We ran r2SCAN on PbSe₄Zn₃ in Pm3̄m and found that its density is 6.906 g cm⁻³, its mean nearest-neighbour distance is 2.786 Å, its a-axis length is 5.571 Å, its avg. distance from Pb to its 6 NNs is 2.786 Å and its avg. distance from Zn to its 6 NNs is 2.786 Å.
We ran HSE06 on Cd2Hg2ZnSe4S in Cm and found that its density is 6.351 g cm⁻³, its mean nearest-neighbour distance is 2.557 Å, its a-axis length is 14.12 Å, its lattice constant b is 4.234 Å, its c-axis length is 10.44 Å and its interaxial angle β in the conventional cell is 119.4 °.
When As4SeS3Br4 in Cm is calculated with HSE06+D3, the density is 3.974 g cm⁻³, the mean nearest-neighbour distance is 2.397 Å, the a-axis length is 12.44 Å, the lattice constant b is 7.614 Å, the c-axis length is 9.339 Å and the interaxial angle β in the conventional cell is 131.3 °.
We ran r2SCAN on Ga₃MoZr₄ in I4/mcm and found that its density is 7.420 g cm⁻³, its mean nearest-neighbour distance is 2.751 Å, its a-axis length is 10.67 Å, its c-axis length is 5.272 Å and its avg. distance from Mo to its 6 NNs is 2.667 Å.
We ran HSE06 on Al₈Fe₃RuTi₄ in P4̄3m and found that its density is 5.247 g cm⁻³, its mean nearest-neighbour distance is 2.569 Å, its a-axis length is 5.981 Å, its avg. distance from Ru to its 8 NNs is 2.623 Å and its avg. distance from Fe to its 8 NNs is 2.579 Å.
We ran rev-vdW-DF2 on Ac₄GeI₄Si in P2/m and found that its density is 6.191 g cm⁻³, its mean nearest-neighbour distance is 3.271 Å, its a-axis length is 8.005 Å, its lattice constant b is 4.630 Å, its c-axis length is 11.29 Å and its interaxial angle β in the conventional cell is 103.6 °.
We ran PBEsol on platinum diselenide in Pa3̄ and found that its density is 10.14 g cm⁻³, its mean nearest-neighbour distance is 2.531 Å, its a-axis length is 6.138 Å and its avg. distance from Pt to its 6 NNs is 2.531 Å. In experiments on PtSe2 (P-3m1), the density is 9.53 g/cm³.
We ran HSE06 on AsNa₃PSbSr₃ in P6̄ and found that its density is 3.700 g cm⁻³, its mean nearest-neighbour distance is 3.098 Å, its a-axis length is 7.898 Å, its c-axis length is 4.648 Å, its avg. distance from P to its 9 NNs is 3.186 Å and its avg. distance from As to its 9 NNs is 3.221 Å.
When Ta3NbAs4Se4 in C2 is calculated with r2SCAN, the density is 9.136 g cm⁻³, the mean nearest-neighbour distance is 2.641 Å, the a-axis length is 6.287 Å, the lattice constant b is 12.25 Å, the c-axis length is 6.287 Å and the interaxial angle β in the conventional cell is 110.1 °.
We ran r2SCAN on Al₁₀NbPt₄Ta in Cmmm and found that its density is 9.020 g cm⁻³, its mean nearest-neighbour distance is 2.606 Å, its a-axis length is 5.745 Å, its lattice constant b is 14.76 Å, its c-axis length is 5.747 Å and its avg. distance from Nb to its 12 NNs is 2.859 Å.
We ran r2SCAN on C₆GeSi₈Sn in Pm and found that its density is 3.977 g cm⁻³, its mean nearest-neighbour distance is 1.961 Å, its a-axis length is 6.790 Å, its lattice constant b is 3.168 Å, its c-axis length is 9.995 Å and its interaxial angle β in the conventional cell is 108.6 °.
We ran HSE06+D3 on SSb₃ScSe₄Te in Pm and found that its density is 5.336 g cm⁻³, its mean nearest-neighbour distance is 2.671 Å, its a-axis length is 7.025 Å, its lattice constant b is 3.967 Å, its c-axis length is 10.15 Å and its interaxial angle β in the conventional cell is 103.1 °.
When Cu₂Ga₄P₂SSe₃ in C2 is calculated with HSE06, the density is 4.856 g cm⁻³, the mean nearest-neighbour distance is 2.358 Å, the a-axis length is 5.482 Å, the lattice constant b is 16.77 Å, the c-axis length is 5.482 Å and the interaxial angle β in the conventional cell is 90.30 °.
We ran r2SCAN on Cs₂CuI₆Mn in I4/mmm and found that its density is 4.774 g cm⁻³, its mean nearest-neighbour distance is 2.931 Å, its a-axis length is 8.329 Å, its c-axis length is 11.49 Å and its mean nearest-neighbour (NN) separation for iodine is 2.642 Å.
We ran r2SCAN on CsF₆KRh in P3m1 and found that its density is 4.251 g cm⁻³, its mean nearest-neighbour distance is 2.158 Å, its a-axis length is 6.002 Å, its c-axis length is 4.870 Å, its avg. distance from Cs to its 12 NNs is 3.053 Å and its avg. distance from K to its 12 NNs is 3.032 Å.
When ZnTaVO6 in Cm is calculated with r2SCAN, the density is 6.233 g cm⁻³, the mean nearest-neighbour distance is 1.811 Å, the a-axis length is 9.539 Å, the lattice constant b is 3.675 Å, the avg. distance from V to its 4 NNs is 1.795 Å and the avg. distance from Ta to its 4 NNs is 1.891 Å.
When Cu₃Ni₂Pt₂Ru in I4mm is calculated with PBEsol, the density is 13.41 g cm⁻³, the mean nearest-neighbour distance is 2.512 Å, the a-axis length is 3.749 Å, the c-axis length is 14.08 Å, the avg. distance from Cu to its 12 NNs is 2.576 Å and the avg. distance from Ru to its 12 NNs is 2.627 Å.
When Cs₂KRbSe₅Te in Cm is calculated with HSE06, the density is 4.051 g cm⁻³, the mean nearest-neighbour distance is 2.883 Å, the a-axis length is 11.09 Å, the lattice constant b is 8.145 Å, the c-axis length is 8.289 Å and the interaxial angle β in the conventional cell is 90.59 °.
When Hg₈SSe₃Te₄ in C2 is calculated with r2SCAN, the density is 7.726 g cm⁻³, the mean nearest-neighbour distance is 2.695 Å, the a-axis length is 8.995 Å, the lattice constant b is 12.67 Å, the c-axis length is 8.995 Å and the interaxial angle β in the conventional cell is 90.01 °.
We ran r2SCAN on Al₄Cu₄S₄SeTe₃ in P1 and found that its density is 4.513 g cm⁻³, its mean nearest-neighbour distance is 2.370 Å, its a-axis length is 5.630 Å, its lattice constant b is 5.640 Å, its c-axis length is 11.03 Å and its avg. distance from Se to its 4 NNs is 2.419 Å.
When AlCoHf₃InZr₃ in P6̄ is calculated with r2SCAN, the density is 9.152 g cm⁻³, the mean nearest-neighbour distance is 2.767 Å, the a-axis length is 7.977 Å, the c-axis length is 3.325 Å, the avg. distance from In to its 11 NNs is 3.099 Å and the avg. distance from Al to its 11 NNs is 3.013 Å.
When NbW2Se6 in Cm is calculated with r²SCAN+D3(BJ), the density is 8.265 g cm⁻³, the mean nearest-neighbour distance is 2.537 Å, the a-axis length is 12.94 Å, the lattice constant b is 3.357 Å, the c-axis length is 10.07 Å and the interaxial angle β in the conventional cell is 120.9 °.
When AlNb₂TaV₂ in C2/m is calculated with r2SCAN, the density is 8.483 g cm⁻³, the mean nearest-neighbour distance is 2.663 Å, the a-axis length is 8.852 Å, the lattice constant b is 4.945 Å, the c-axis length is 5.392 Å and the interaxial angle β in the conventional cell is 124.7 °.
When ordered Ta₀.₂₅Nb₁.₇₅O₃ in R3 is calculated with HSE06, the density is 6.295 g cm⁻³, the mean nearest-neighbour distance is 2.013 Å, the a-axis length is 8.039 Å, the c-axis length is 14.47 Å, the avg. distance from Nb to its 5 NNs is 2.127 Å and the avg. distance from Ta to its 5 NNs is 1.983 Å.
We ran PBEsol on Co₄Ni₃RhRu₄ in Fmm2 and found that its density is 10.81 g cm⁻³, its mean nearest-neighbour distance is 2.444 Å, its a-axis length is 5.155 Å, its lattice constant b is 7.214 Å, its c-axis length is 15.18 Å and its avg. distance from Ni to its 12 NNs is 2.545 Å.
When La₃Pt₈Sc₄Y in I4/mmm is calculated with r2SCAN, the density is 11.34 g cm⁻³, the mean nearest-neighbour distance is 2.889 Å, the a-axis length is 6.865 Å, the c-axis length is 13.95 Å, the avg. distance from Y to its 14 NNs is 3.243 Å and the avg. distance from La to its 14 NNs is 3.287 Å.
When As₂Na₆O₁₂Rb₃Sb in I222 is calculated with r2SCAN, the density is 3.692 g cm⁻³, the mean nearest-neighbour distance is 2.040 Å, the a-axis length is 5.834 Å, the lattice constant b is 7.554 Å, the c-axis length is 17.51 Å and the avg. distance from Sb to its 4 NNs is 1.888 Å.
We ran PBEsol on F₆GeKRb in P3m1 and found that its density is 3.826 g cm⁻³, its mean nearest-neighbour distance is 2.060 Å, its a-axis length is 5.736 Å, its c-axis length is 4.740 Å, its avg. distance from K to its 12 NNs is 2.933 Å and its avg. distance from Rb to its 12 NNs is 2.942 Å.
When CuInNi₂ in Cmcm is calculated with r2SCAN, the density is 9.471 g cm⁻³, the mean nearest-neighbour distance is 2.529 Å, the a-axis length is 5.415 Å, the lattice constant b is 9.017 Å, the c-axis length is 4.248 Å and the avg. distance from Cu to its 12 NNs is 2.632 Å.
We ran r2SCAN on NiRu₃W in Cm and found that its density is 13.44 g cm⁻³, its mean nearest-neighbour distance is 2.597 Å, its a-axis length is 8.412 Å, its lattice constant b is 3.770 Å, its c-axis length is 5.965 Å and its interaxial angle β in the conventional cell is 134.5 °.
We ran r2SCAN on AgAs₂Na₅S₈ in Pm and found that its density is 2.538 g cm⁻³, its mean nearest-neighbour distance is 2.361 Å, its a-axis length is 6.815 Å, its lattice constant b is 8.096 Å, its c-axis length is 7.463 Å and its interaxial angle β in the conventional cell is 91.04 °.
When Hf₄MoSi₄W in P4/m is calculated with r2SCAN, the density is 11.10 g cm⁻³, the mean nearest-neighbour distance is 2.540 Å, the a-axis length is 6.649 Å, the c-axis length is 3.744 Å, the avg. distance from W to its 4 NNs is 2.617 Å and the avg. distance from Mo to its 4 NNs is 2.617 Å.